Computed values

MgZrGa (space group #139) by r2SCAN → interband ε2 at 0.5 eV 41, interband ε2 at 0.75 eV 27, interband ε2 at 1 eV 25, interband ε2 at 1.25 eV 22, interband ε2 at 1.5 eV 20, interband ε2 at 2 eV 17
SrRhPd2B (space group #123) by r2SCAN → interband ε2 at 3 eV 9.9, interband ε2 at 5 eV 4.3